With DFT-HSE06, we obtain for interstitial Ir in β-Si3N4 (P63/m) (net spin 1 μB at charge +2 and 2 μB at charge +1) (remark: a lower electronic state was found; such energies were too low in their lab check) a photon energy of vertical emission on electron capture at charge +2, if radiative of 3.10 eV, an E_abs for electron photoemission to the conduction band from q = +1 (vertical) of 5.34 eV, a vertical transition energy for radiative hole capture, initial charge state +1 of 0.43 eV and a Franck-Condon photoionization energy for hole release from charge +2 of 2.67 eV.
With HISS, we obtain for interstitial O in 4H-CSi (total magnetic moment 1 μB for q = -1 and 0 μB for q = -2, metastable configuration at q = -1) (remark: one charge is never the lowest (negative U); such values missed their lab check) a photon energy of vertical emission on electron capture at charge -1, if radiative of 0.63 eV, an E_abs for electron photoemission to the conduction band from q = -2 (vertical) of 3.27 eV, a vertical transition energy for radiative hole capture, initial charge state -2 of 0.41 eV and a Franck-Condon photoionization energy for hole release from charge -1 of 3.06 eV.
With HISS, we obtain for Os on Hf's site in monoclinic HfO2 (P21/c) (net spin 1 μB at charge -3 and 0 μB at charge -4, in a metastable form at charge -3) (remark: one charge is never the lowest (negative U); the host also self-traps holes; such values missed their lab check) a vertical transition energy for radiative hole capture, initial charge state -4 of 4.08 eV and a Franck-Condon photoionization energy for hole release from charge -3 of 6.13 eV.
Calculations on a complex of a B dopant on a Ga site and a Ga vacancy in wurtzite GaN (#186) (total magnetic moment 1 μB for q = +2 and 0 μB for q = +1, metastable configuration at q = +1) with DFT-r2SCAN (remark: the same atoms are lower as another defect; the spin is unsure; may be a broken-symmetry spin state; one charge would lose its carrier to a band; such energies were too low in their lab check) yield a photon energy of vertical emission on electron capture at charge +2, if radiative of 1.91 eV and a Franck-Condon photoionization energy for hole release from charge +2 of 0.45 eV.
Calculations on an As dopant on an O site in α-quartz O2Si (M_tot = 0 μ_B at q = +1, M_tot = 1 μ_B at q = 0) with DFT-r2SCAN (remark: the spin is unsure; a lower state was found; such energies were too low in their lab check) yield a photon energy of vertical emission on electron capture at charge +1, if radiative of 3.85 eV, an E_abs for electron photoemission to the conduction band from q = 0 (vertical) of 5.83 eV, a vertical transition energy for radiative hole capture, initial charge state 0 of 0.78 eV and a Franck-Condon photoionization energy for hole release from charge +1 of 2.76 eV.
Calculations on a complex of C on a lattice site and interstitial H in diamond cubic Si (M_tot = 0 μ_B at q = +1, M_tot = 1 μ_B at q = 0) with DFT-HSE06 (remark: such energies were too low in their lab check) yield a photon energy of vertical emission on electron capture at charge +1, if radiative of 0.83 eV, an E_abs for electron photoemission to the conduction band from q = 0 (vertical) of 1.01 eV, a vertical transition energy for radiative hole capture, initial charge state 0 of 0.13 eV and a Franck-Condon photoionization energy for hole release from charge +1 of 0.31 eV.
With HISS, we obtain for a Ru dopant on a Zr site in monoclinic O2Zr (M_tot = 3 μ_B at q = +1, M_tot = 2 μ_B at q = 0) (remark: the host also self-traps holes; such values missed their lab check) a vertical transition energy for radiative hole capture, initial charge state 0 of 1.24 eV and a Franck-Condon photoionization energy for hole release from charge +1 of 3.08 eV.
With DFT-HSE06, we obtain for a vacancy of O in beta-Ga2O3 (C2/m) (on the O site with 3 Ga neighbours at a mean 1.91 Å, net spin 1 μB at charge +1 and 0 μB at charge 0, in a metastable form at charge 0) (remark: one charge is never the lowest (negative U); such energies were too low in their lab check) a photon energy of vertical emission on electron capture at charge +1, if radiative of 0.23 eV and an E_abs for electron photoemission to the conduction band from q = 0 (vertical) of 2.81 eV.